First-principles data

| crystal | symmetry | theory | remark | result |
|---|---|---|---|---|
| BrClTl2 | Fm-3m | HSE06 | - | calculated direct gap E_g^dir 2.52 eV; calculated band gap with SOC 1.93 eV; calculated smallest direct gap including spin–orbit coupling (SOC) 2.34 eV |
| Gd3NbO7 | Pc | r2SCAN | - | electron effective mass along a direction 2° from [001] 1.8 m_e; m_e* at 2° from the (100) plane normal 35 m_e; b-axis electron effective mass 39 m_e |
| Cu5In7La | Imm2 | r2SCAN | - | unscreened Drude plasma frequency ħω_p 4.76 eV; minimum unscreened plasma energy over polarizations 4.61 eV; first (lowest) plasmon energy 12.11 eV; −ε′/ε″ (633 nm) 0.58; solar absorptance at zero transmittance 31 %; visible transmittance T_vis at a film thickness of 10 nm 16 % |
| C26H30O10 | P-1 | r²SCAN+rVV10 | - | conduction-band effective mass at 9° to the b direction 2.4 m_e; electron mass 9° off the ab-plane normal 14 m_e; m_e* at 10° from the (100) plane normal 44 m_e |
| NiRuSi2Y | I-4m2 | r2SCAN | - | color coordinate L* 76; a* value 5; CIELAB b* 11; CIELAB chroma C* 12 |
| MnNiP2Sc | I-4m2 | r2SCAN | metallic, and in good metals electrons carry most of the heat | K/μ 2.14; P-wave velocity V_P 6.34 km/s; transverse sound velocity 3.40 km/s; Debye sound velocity v_D 3.80 km/s; Debye temperature 475 K; theoretical minimum κ_L 1.3 W/m-K |
| CoCrN2 | I-42d | r2SCAN | - | number of electrons in occupied 3d states per Co atom 7.4; centre of gravity of the occupied Co 3d states with respect to the Fermi energy -2.32 eV; number of electrons in occupied 3d states per Cr atom 4.4; centre of gravity of the occupied Cr 3d states with respect to the Fermi energy -2.95 eV; number of electrons in occupied 2p states per N atom 4.2; centre of gravity of the occupied N 2p states with respect to the Fermi energy -4.66 eV |
| NbS4Se2W2 | R3m | r²SCAN+rVV10 | - | number of electrons in occupied 4d states per Nb atom 4.2; centre of gravity of the occupied Nb 4d states with respect to the Fermi energy -2.83 eV; number of electrons in occupied 5d states per W atom 4.9; centre of gravity of the occupied W 5d states with respect to the Fermi energy -3.90 eV; number of electrons in occupied 4p states per Se atom 4.3; centre of gravity of the occupied Se 4p states with respect to the Fermi energy -2.97 eV |
| In6LaSc5 | Immm | r2SCAN | - | cell volume per atom 23.8 A^3/atom |
| InLa3Li3Si2 | P-62m | r2SCAN | - | unscreened Drude plasma frequency ħω_p 2.15 eV; minimum unscreened plasma energy over polarizations 1.33 eV; first (lowest) plasmon energy 12.27 eV; solar absorptance at zero transmittance 49 %; visible transmittance T_vis at a film thickness of 10 nm 22 %; width of the hyperbolic region 0.00 eV |
| La5Ir2O12 | C2/m | r2SCAN | - | m*_h,b 2.1 m_e; m_h* along a 12 m_e; hole effective mass perpendicular to the ab plane 42 m_e |
| CrFeRh2 | I4/mmm | r2SCAN | metallic, and in good metals electrons carry most of the heat | K/μ 1.82; P-wave velocity V_P 6.02 km/s; transverse sound velocity 3.39 km/s; Debye sound velocity v_D 3.77 km/s; Debye temperature 475 K; theoretical minimum κ_L 1.3 W/m-K |
| GeNaO5Ta | C2/c | r2SCAN | - | effective hole mass along a direction tilted 14° from the normal to the a–b plane 3.1 m_e; hole effective mass at 14° from the a axis 8.0 m_e; m*_h,b 8.3 m_e |
| Au3Ca4Pd | Pmm2 | r2SCAN | - | ⟨q_Bader⟩(Ca) 1.39 e; ⟨q_Bader⟩(Pd) -1.39 e; ⟨q_Bader⟩(Au) -1.39 e |
| BaNi2(PO4)2 | R-3 | r²SCAN+U | - | calculated band gap E_g 4.33 eV |
| Cu2ScSe3 | C2/m | r2SCAN | metallic, and in good metals electrons carry most of the heat | K/μ 2.31; P-wave velocity V_P 3.71 km/s; transverse sound velocity 1.94 km/s; Debye sound velocity v_D 2.17 km/s; Debye temperature 234 K; theoretical minimum κ_L 0.56 W/m-K |